compound	symmetry	system	functional	remark	result
a free-standing (-111) film of 2 cation layers cut from monoclinic (P21/c) Hf0.5Zr0.5O2	-	Hf and Zr in alternate planes, in-plane lattice relaxed, with areas as cut, bare	r²SCAN+rVV10	not checked against measurements	mean bond length in cation layer 1 (counted from the face with the higher vacuum level) 2.102 Å; mean bond length in cation layer 2 (counted from the face with the higher vacuum level) 2.103 Å
fluorinated β-Ga2O3(010) with 11.6 F/nm²	-	ligand transfer F* + NbCl5 → Cl* + NbFCl4, which hands Cl to a top Ga atom (originally bonded to 3 F and 2 O), 1.37 nm² cell	RPBE//r²SCAN+rVV10	not checked against measurements; the surface is metastable, as it has a lower form	adsorption energy before reaction (negative if bound) -0.22 eV; reaction energy (from the separated reactants to the adsorbed products, before desorption) 0.37 eV
bare RuAl(110) surface	-	surface Ru atom (bonded to 6 Al and 4 Ru, and to O of the adsorbate; 0.1 Å above the adsorbate-free surface's top heavy atom) beside intact adsorbed H2O, coverage 1.00 per nm²	RPBE ΔSCF on r²SCAN+rVV10 geometries	its lab check passed, but had no case like this; its calibration, in a metal, may not carry over	core-level Ru 3d5/2 binding energy (from the Fermi level, calibrated to one measured line) 278.79 eV
solid NiCl2	R-3m	etch reaction NiCl2(s) + NMe3(g) → NiCl2(NMe3)(g)	rev-vdW-DF2//r²SCAN+rVV10	only r2SCAN+rVV10 has a lab check's verdict	overall reaction energy per atom removed 0.85 eV
surface V_Si on CaSi(001) (CrB prototype, Ca/Si termination)	-	ideal cut	PBEsol + transition-state theory with r²SCAN vibrations	the same calculation in r2SCAN missed its lab check on pure metals' adatoms; may not be converged with the cell's size; this ideal face wouldn't be stable in equilibrium	log10 of the defect's own diffusion coefficient in cm²/s at 300 °C (across [100]) -13.7
bare Mo(110)	-	inhibitor layer of pentanenitrile (bound by BuCN → C5H8N* + ½ H2), 1.54 nm² cell	r²SCAN+rVV10	this method missed its lab check on layers' densities and losses	reaction energy per added molecule (from 0 to 0.7 per nm²) -3.58 eV; reaction energy per added molecule (from 0.7 to 1.3 per nm²) -3.59 eV; reaction energy per added molecule (from 1.3 to 2 per nm²) -3.09 eV; reaction energy per added molecule (from 2 to 2.6 per nm²) -2.11 eV; reaction energy per added molecule (from 2.6 to 3.3 per nm²) -0.37 eV
α-cristobalite SiO2(101) with 4.9 single silanols per nm²	-	band of the Hf-H stretch of HfH bonded to five C, N and O (one mode per cell) at the reacting site after the step O-Hf(C5H5)(NMe2)2* → O-HfH(C5H5)(NMe2)* + MeN=CH2 (earlier: HfCp(NMe2)3 binds at O-H and loses NMe2 as HNMe2), 1.6 nm² cell	r²SCAN+rVV10	not checked against measurements; the product may have lower forms	infrared intensity (per cell, field normal to the surface) 110 km/mol
perovskite-phase PbHfO3	-	stress-free, space group R3c, pseudocubic axes a ≤ b ≤ c	r²SCAN+rVV10	not checked against measurements	mean polar displacement of Hf along a 0.100 Å; mean polar displacement of Hf along b 0.100 Å; mean polar displacement of Hf along c 0.100 Å
CHCCHCHCHC adsorbed on Si-terminated IrSi(011) (axes b < a < c)	-	-	optB88-vdW//rev-vdW-DF2	the same calculation in rev-vdW-DF2 missed its lab check	formation energy (against CH4(g) and H2(g)) 7.80 eV
hexagonal La2O3	P-3m1	Ti on La's site, in its lowest form at each charge	r2SCAN	the supercell may bias an open shell's anisotropy; not checked against measurements	slope of the formation energy with tensile biaxial strain in the (001) plane (charge 0) 141 meV/%; slope of the formation energy with tensile strain under uniaxial stress along [100] (charge 0, minimum over orientations) 21 meV/%; slope of the formation energy with tensile strain under uniaxial stress along [100] (charge 0, maximum over orientations) 30 meV/%
am-HfO2 with a surface OH concentration of 6.7 per nm²	-	N atom (bonded to 2 N, and to Hf of the surface) of intact adsorbed benzotriazole, coverage 0.84 per nm²	r²SCAN ΔSCF on r²SCAN+rVV10 geometries	its lab check passed, but had no case like this; one small patch, and a learned potential made the glass; less sure, as electrons probably drifted into a level that the hole pulls down	core-level N 1s binding energy (from the vacuum level of the adsorbate-free surface, calibrated to one measured line) 405.56 eV
a-InGaZnO4 (cooling rate 3 K/ps)	-	Zn atom (bonded to 4 O; 3.36 Å from the defect) at interstitial H (charge -1; as H on metal; nearest metals Zn at 1.6 Å, Zn at 1.8 Å, Ga at 3.0 Å, Zn at 3.4 Å and Zn at 3.4 Å)	LAK on r²SCAN geometries	such values missed their lab check; a learned potential made the glass; usually not the lowest form at this charge; includes a lasting rearrangement of the glass	quadrupole coupling C_Q of ⁶⁷Zn 25.3 MHz
reaction Ru(Me-amd)2(CO)2* + O* → Ru(CH3NC(CH3)NCH2)(Me-amd)(CO)2* + OH* on Ru(10-15)	-	Me-amd: N,N'-dimethylacetamidinate	harmonic transition-state theory on RPBE//rev-vdW-DF2	-	log10 of the forward rate constant in s⁻¹ (200 °C, per site at unit coverages) -6.8; log10 of the forward rate constant in s⁻¹ (300 °C, per site at unit coverages) -3.2; log10 of the forward rate constant in s⁻¹ (400 °C, per site at unit coverages) -0.8; log10 of the backward rate constant in s⁻¹ (300 °C, per site at unit coverages) -3.3
reaction RhH(PF3)4(g) + 23/2 CH3CH(CH3)OH(g) → Rh(s) + 23/2 CH3C(CH3)O(g) + 4 PH3(g) + 12 HF(g)	-	-	rev-vdW-DF2	this method missed its lab check, putting depositions too far uphill	electronic reaction energy 15.93 eV; reaction free energy with each gas at 1 bar (200 °C) 2.30 eV; reaction free energy with each gas at 1 bar (300 °C) -0.11 eV; reaction free energy with each gas at 1 bar (400 °C) -2.53 eV
LuIrGe	Pnma	r2SCAN structure, axes b < a < c	PBEsol	-	ballistic conductance per area (across the (111) plane) 0.250 ×10¹⁵ S/m²
clean (010)-oriented NiSi surface (Pnma convention, b shorter than a and c)	-	Si atom (bonded to 4 H, and to 2 Ni of the surface) of intact adsorbed SiH4, coverage 0.89 per nm²	r²SCAN on r²SCAN+rVV10 geometries	the thin slab distorts; the surface is metastable, as it has a lower form; at best metastable, as a reacted form is lower	Bader charge of Si (ground state) 2.25 e; Bader charge of Si (with the core hole, counting its charge) 1.09 e; adsorbate's gain of Bader electrons with the core hole (which overstates the charge transfer) 0.88
Σ59 (553)[1-10] symmetric tilt grain boundary in fcc Ir	-	-	r²SCAN + Landauer transport	this method missed its lab check	specific resistance 0.557 fΩ m²; mean electron reflection probability 51.8 %; Landauer conductance per area 0.9300 ×10¹⁵ S/m²
single gas-phase pair of neutral Sc and Te atoms	-	lowest electronic state found, spin-unrestricted	scalar-relativistic r²SCAN	-	expectation value of S² (0.6 Å apart) 0.76; expectation value of S² (0.7 Å apart) 0.76; expectation value of S² (0.8 Å apart) 0.76; expectation value of S² (0.9 Å apart) 0.75; expectation value of S² (1 Å apart) 0.75; expectation value of S² (1.1 Å apart) 3.76
Al2O3 on Ge(001)	-	Al atom (bonded to 5 O at 1.77 to 2.10 Å; 2.0 Å into the amorphous Al2O3 from the interface) in a stack	HSE06 ΔSCF	atoms' shifts narrowly missed their lab check; one small model of the interface; the frozen core made Al's shifts 12% off in test molecules	core-level Al 2p binding-energy shift (relative to the mean line inside the amorphous Al2O3) 0.00 eV
silicon nitride	#176	β-Si3N4-type structure, in shear on (01-10) along [0001], other stresses relaxed	RPBE	the same calculation in r2SCAN missed its lab check	ideal shear strength (first peak of the true stress) 19.0 GPa
one ruthenium atom incorporated on the iridium sublattice of IrAl at 0.3 Å below the Al/Ir-terminated (110) face	-	-	r²SCAN+rVV10 on rescaled rev-vdW-DF2 geometries	the same calculation in rev-vdW-DF2 missed its lab check on pure metals	substitution energy (Ru taken from solid Ru, Ir returned to solid Ir) 0.80 eV; segregation energy (from the like site 4.4 Å deep, negative if this site is favored) 0.65 eV
the gas-phase dissociation SeOBr → SeBr + O	-	-	B2GP-PLYP-D3(BJ)//ωB97X-D3(BJ)	not checked against measurements	bond dissociation energy at 0 K 3.78 eV
the gas-phase dissociative ionization e⁻ + SnBrI → SnBr⁺ + I + 2 e⁻	-	-	PBE0-D3(BJ)//ωB97X-D3(BJ)	not checked against measurements	thermochemical threshold energy at 0 K 9.85 eV
a 3-layer stack of GaSe in AbbA BccB CaaC stacking	-	sites lettered from the bottom, anions in capitals	HSE06 on r²SCAN+rVV10 geometries	not checked against measurements	theoretical band gap 2.24 eV
an antiparallel bilayer of HfS2 sliding from AbC AcB to AbC BaC stacking	-	under a vertical pressure of 4 GPa, sites lettered from the bottom, anions in capitals	LDA	not checked against measurements	energy of a shear domain wall (Frenkel-Kontorova model) 1.089 eV/nm; energy of a tensile domain wall (Frenkel-Kontorova model) 1.694 eV/nm; width of a tensile domain wall (Frenkel-Kontorova model) 4.49 nm
interstitial H in amorphous In-Ga-Zn oxide (In:Ga:Zn = 3:1:1)	-	mean over 7 sites with 1 In + 1 Zn around the site	HSE06	a learned potential made the glass; probably too shallow; leaves out levels buried in the valence band	filled Kohn-Sham level of H relative to the conduction band minimum (charge -1) -1.71 eV
heavily indium-doped β-Ga2O3 (C2/m) with dopants occupying 4.17% of the gallium sites (1.6×10²¹ atoms/cm³)	-	periodic array of neutral dopants, site beside 6 O, at the undoped r2SCAN lattice, site symmetry m, no spin-orbit coupling	HSE06 on r²SCAN geometries	not checked against measurements	band velocity relative to the undoped band's (corrected for the array's band folding, conduction band, at the level that one electron per dopant would reach) 1; spectral weight kept by the unfolded band (conduction band, at the level that one electron per dopant would reach) 99 %; share of the band on In (conduction band, at the level that one electron per dopant would reach) 2.9 %; share of the band on the replaced atom before doping (conduction band, at the level that one electron per dopant would reach) 2.1 %
substitutional Ru on the Mo site in freestanding 2H-MoS2 monolayer	-	-	r²SCAN+rVV10	-	most stable charge with Fermi level in mid gap 0.00 e
aqueous cleavage of the Ga-O bond of Ga(OH)2(H2O)-OSn(OH)3 (a cluster model of an oxide of In, Ga, Zn or Sn, such as IGZO or ITO) by OH⁻	-	3 further explicit waters, etchant at 1 mol/L, hydrolysis	B3LYP-D4/C-PCM	this method missed its lab check; the metal has fewer neighbors than in many solids, so may react far more easily than its film; the metal may hold too few waters; ωB97M-V's barriers on metals are below measured ones; forms with a further bridge, which can be much lower, were left out	Gibbs energy rise at 25 °C (between the two points that set ωB97M-V's barrier) 26.6 kJ/mol
single gas-phase pair of neutral Cl and Cs atoms	-	lowest electronic state found, relative to the separate atoms	scalar-relativistic MP2	not checked against measurements	interaction energy (1.5 Å apart) 27.36 eV; interaction energy (1.6 Å apart) 18.73 eV; interaction energy (1.8 Å apart) 7.856 eV; interaction energy (2 Å apart) 1.756 eV; interaction energy (2.2 Å apart) -1.589 eV; interaction energy (2.4 Å apart) -3.328 eV
NH3-mediated Ge–O bond hydrolysis in Ge(OH)3–OGe(OH)3 (GeO2 cluster model) in water	-	3 further explicit waters, etchant at 1 mol/L, associative path	r²SCAN-D4/SMD//B3LYP-D4	this method missed its lab check; the change with temperature is unreliable	log10 of the Eyring rate per bond in s⁻¹ (80 °C, 1 mol/L of etchant) 8.2
gas-phase reaction e + GaO → Ga⁺ + O + 2e	-	-	B2GP-PLYP-D3(BJ)//ωB97X-D3(BJ)	not checked against measurements	thermochemical threshold energy at 0 K 9.94 eV